Formula & Symmetry & System & Functional & Remark & Result \\
\hline
polar orthorhombic (Pca21) HfO2 with Sc on 3.12% of the cation sites and Ta on 3.12% of the cation sites & - & stress-free, one quasi-random Hf30ScTaO64 cell, uniform polarization reversal through the tetragonal structure & DFT (PBEsol) & the same calculation in r2SCAN+rVV10 missed its lab check; real films switch at far lower fields & intrinsic coercive field for forward switching, from the steepest slope of the energy path 17.6 MV/cm; E$_c$ (intrinsic, max. path slope, backward) 19.4 MV/cm \\
Cl-substituted a-Al$_2$O$_3$ (initially bare, 5.4 O nm⁻² replaced, 2 Cl for each) & - & 1.11 nm² cell & HSE06//r2SCAN+rVV10 & a rebuilt layer, which a real surface needn't reach; one patch of a glass that a learned potential made & ΔV$_{vac}$ relative to the unmodified surface, referenced to the bulk-like potential in the slab interior 1.28 eV \\
an O vacancy in a stack of amorphous SiO2 between TaN(001) electrodes with 4.0 more O per nm² & - & 7.6 Å from the electrode's outer plane at interface 1, in the amorphous SiO2, at a site bonded to 2 Si, 8.0×10¹³ per cm² & HSE06 hybrid DFT & one site in one model; in the electrode's N vacancy, the O ends in a void beside the site; not checked against measurements & energy to transfer this site's O into an inner interstitial site of the electrode (negative if energetically favourable) 5.21 eV; ΔE$_{scav}$ for O from this site into a N vacancy already present in the electrode (< 0 favourable) 4.89 eV \\
cyclic C(CH$_2$)CHCHCHCH adsorbed on the Rh(211) surface & - & - & detailed balance with unit sticking on r2SCAN+rVV10//rev-vdW-DF2 & the same calculation in rev-vdW-DF2 missed its lab check on binding energies; the slab's lower magnetic state isn't used & log10 of the rate constant for desorption in s⁻¹ at 200 °C -25.9; log10 of the rate constant for desorption in s⁻¹ at 300 °C -18.2; log10 of the rate constant for desorption in s⁻¹ at 400 °C -12.8 \\
α-quartz GeO$_2$ & - & substitutional F on the O site, charge 0, spin 1/2, about C1 symmetry, nucleus: O with 2 Ge at 1.73 to 1.78 Å, 1.78 Å from the atom with the most spin & DD-PBE0 on HSE06 geometries & this charge is never the stable one & a$_{iso}$(¹⁷O) -87.1 MHz; axial component of the ¹⁷O hyperfine tensor, (A∥ − A$_{iso}$)/2 -13.8 MHz; quadrupolar coupling constant χ of oxygen-17 -7.56 MHz; spin-up minus spin-down electron count in the atom's Voronoi cell 0.083 electrons \\
diamond cubic Si & Fd-3m & Be on Si's site, charge -1, spin 1/2, about C3v symmetry, nucleus: Si with 4 Si at 2.36 Å, 7.6 Å from the atom with the most spin, mean of 3 alike & HSE06 hybrid DFT & probably depends on the cell's size; the isotropic part lacks core polarization & ²⁹Si HFC A$_{xx}$ (principal value of smallest magnitude) -0.84 MHz; ²⁹Si A-tensor principal component of second-largest magnitude -1.06 MHz; largest-magnitude principal value of the ²⁹Si hyperfine tensor -5.26 MHz \\
amorphous InGaZnO$_4$ quenched at 270 K/ps & - & In atom (bonded to 6 O; 3.89 Å from the defect) at an O vacancy (charge 0; the missing O was bonded to 1 In, 1 Ga and 2 Zn; nearest metals Ga at 1.7 Å, In at 1.8 Å, Zn at 2.5 Å, Zn at 2.6 Å and Ga at 3.4 Å) & HSE06 on r2SCAN geometries & such values missed their lab check, which had only other elements; a learned potential made the glass; the sign means little, as η is near 1 & C_Q(¹¹⁵In) 190 MHz \\
polar orthorhombic (Pca21) ZrO$_2$ with Nb on 12.5% of the cation sites and N on 6.25% of the anion sites & - & stress-free, one quasi-random Zr28Nb4O60N4 cell & DFT-LDA & not checked against measurements & one third of the trace of the optical dielectric tensor 6.01 \\
the aqueous cleavage of the Si-C bond of Si(OH)3-CH2SiH3 (a cluster model of SiC or SiCO) by F⁻ & - & 4 further explicit waters, etchant at 1 mol/L, associative path & ωB97M-V/SMD//B3LYP-D4 & this method missed its lab check & ΔG(separated reactants → reactant complex) at 25 °C 14.0 kJ/mol; ΔG of TS1 for Si-F bond formation at 25 °C with respect to the separate reactants 49.0 kJ/mol; Gibbs free energy of the intermediate (adduct) relative to the separated reactants at 25 °C 35.8 kJ/mol; G(TS2) − ΣG(isolated reactants) for Si–C bond breaking with H transfer at 25 °C 136.5 kJ/mol; ΔG(separated reactants → product complex) at 25 °C -62.8 kJ/mol \\
gaseous OsF3 & - & name: osmium trifluoride & PBE0-D3(BJ)//ωB97X-D3(BJ) & not checked against measurements; includes a large, rough spin-orbit shift; not a one-electron transition, so may not be a spectrum's first strong band & first VDE of the corresponding monoanion 2.95 eV \\
IrAl & Pm-3m & free-standing 0.83 nm diameter [100] nanowire, 12 atoms per repeat, as Al6Ir6, 300 K, current along the wire & PBEsol on rescaled r2SCAN geometries & not checked against measurements & ballistic conductance 6.96 G₀; ballistic conductance per unit area 1.00 ×10¹⁵ S/m²; ballistic conductance per area normalized to the bulk value 2.93; σ/σ$_{bulk}$ in the constant relaxation time approximation with τ = τ$_{bulk}$ 2.52 \\
an O vacancy near the interface of orthorhombic Hf0.5Zr0.5O2(100) on amorphous SiO2 & - & 0.3 Å into the orthorhombic Hf0.5Zr0.5O2 from interface 1, at a site bonded to 1 Hf + 1 Si + 1 Zr, Fermi level at the VBM of orthorhombic Hf0.5Zr0.5O2, against O2 molecules & HSE06 hybrid DFT & one site in one model; not checked against measurements & ΔH$_f$ (q = +2) -2.27 eV; ΔH$_f$ (q = +1) 2.37 eV; ΔH$_f$ (q = 0) 5.44 eV; ΔH$_f$ (q = -1) 10.47 eV; ΔH$_f$ (q = -2) 15.52 eV \\
orthorhombic (Pca2_1) Hf$_{0.5}$Zr$_{0.5}$O$_2$(001) ferroelectric capacitor with W(110) electrodes at zero bias & - & 8 cation planes thick, ordered alloy, at -2% biaxial strain, bcc W strained to fit the film, abrupt single-domain model, polarization counted from cubic fluorite, at the interface that the polarization points away from & r2SCAN+rVV10 & not checked against measurements & areal density of contacts between hafnium in the film and tungsten in the electrode 15.8 per nm²; shortest contact distance between film Hf and electrode W atoms 2.97 angstrom; interatomic distance averaged over Hf(film)···W(electrode) contacts 3.53 angstrom \\
reaction HCOOH* + Br* → HCOO* + HBr* on the Mo(321) surface & - & - & rev-vdW-DF2 & - & breaking O-H bond distance at the TS 4.14 angstrom; H-Br bond length in the transition state (forming bond) 1.45 angstrom; magnitude of the TS imaginary frequency with the slab atoms held fixed 111 cm^-1; Bader charge on the adsorbate in the transition state (net) -0.70 e; ΔE$_{ZPE}$‡ for the forward reaction -0.11 eV \\
Ga in place of one Ru atom 4.2 Å below the Ru(0001) surface & - & - & r2SCAN+rVV10 on rescaled rev-vdW-DF2 geometries & the same calculation in rev-vdW-DF2 missed its lab check on pure metals & substitutional impurity formation energy (μ_Ga set by gaseous GaH$_3$ minus 3/2 H$_2$, μ_Ru by bulk solid Ru) -1.66 eV \\
gaseous SiBr & - & name: bromosilylidyne radical & PBE0-D3(BJ)//ωB97X-D3(BJ) & not checked against measurements & IE_v 7.51 eV; vertical electron affinity (VEA) 1.25 eV; adiabatic electron affinity EA_ad 1.41 eV; first VDE of the corresponding monoanion 1.57 eV \\
W replacing Ga, with added F, close to the interface of the a-SiO$_2$/a-InGaZnO$_4$ heterostructure, model no. 2 & - & 2.5 Å into the amorphous InGaZnO4 from interface 1 & HISS & one site in one model; the glass itself may hold the carrier; includes a wider rearrangement of the stack; the same calculation in HSE06 missed its lab check & +2/+1 CTL referenced to the VBM of amorphous InGaZnO$_4$ 2.89 eV \\
gas-phase ligand exchange Cu(Me-amd) + BH3 → CuH + BH2N(C(CH3)(NCH3))(CH3) & - & Me-amd: N,N'-dimethylacetamidinate & PBE0-D3(BJ)//ωB97X-D3(BJ) & not checked against measurements & TS enthalpy at 298 K relative to separated reactants (singlet pathway, step 2 of 2) -240.5 kJ/mol \\
WF$_6$(ads) on clean Al(111) & - & coverage 0.91 per nm², intact & r2SCAN+rVV10 & partly dissociated, with a bond stretched by over 18%; at best metastable, as a reacted form is lower in r2SCAN+rVV10 & work function change upon adsorption 0.95 eV; unsigned net spin moment of the adsorbate by Hirshfeld population analysis 0.83 μB \\
amorphous multicomponent oxide with In, Ga and Zn cations in a mole ratio of 1:2:1 & - & In atom (bonded to 5 O and 1 H; to 6 O without the defect; 2.08 Å from the defect) at an O vacancy holding one H (charge +1; as H on metal; the missing O was bonded to 2 In and 1 Ga; nearest metals In at 2.0 Å, In at 2.1 Å, Ga at 3.0 Å, In at 3.3 Å and Zn at 3.3 Å) & r2SCAN meta-GGA & not checked against measurements; a learned potential made the glass; without the cell's charged background, about 0.2 eV higher per unit of positive charge; with the core hole its sign may differ & initial-state ΔBE(In 1s) vs. the In mean in the defect-free film -0.07 eV; change in the atom's initial-state In 1s binding energy on introducing the defect 0.67 eV \\
In-doped wurtzite GaN with In on 16.7% of cation sites & - & (0001) film at -2% biaxial strain, one quasi-random Ga40In8N48 cell, single domain & r2SCAN meta-GGA & the same calculation in r2SCAN+rVV10 missed its lab check & d$_{33}$,f along the film normal 1.50 pm/V \\
zinc-blende GaP & F-43m & H on P's site, in the growth that favours it most, with chemical potentials relative to the elements of -0.71 eV for H and -1.05 eV for P & r2SCAN with HSE06 band edges & an unsure finite-size correction; not checked against measurements & formation energy (charge -3, Fermi level at VBM) 8.91 eV; formation energy (charge -4, Fermi level at VBM) 11.47 eV \\
hydroxylated α-cristobalite SiO$_2$(101) (single silanols, 4.9 OH/nm²) & - & O atom (in a molecule with no bond to the surface; bonded to C; accepting 2 H bonds from O) of intact adsorbed 2,2,6,6-tetramethyl-3,5-heptanedione (enol), coverage 0.61 per nm² & PBEsol ΔSCF on r2SCAN+rVV10 geometries & its lab check passed, but had no case like this & O 1s binding energy (referenced to the vacuum level of the adsorbate-free surface, calibrated to one measured line) 537.84 eV; O 1s CLS relative to the substrate component -0.10 eV \\
a shorted capacitor of wurtzite Al0.67Sc0.33N (0001) between Al(111) electrodes & - & 8 cation planes thick, ordered alloy with zigzag chains of the rarer cation, fcc Al strained to fit the film, abrupt single-domain model, with 1/3 N removed for each outermost cation at its top interface, polarized toward the top interface & RPBE on r2SCAN+rVV10 geometries & not checked against measurements; an electrode reconstructed & electric field across the film thickness (negative when opposing the polarisation) -1.9 MV/cm \\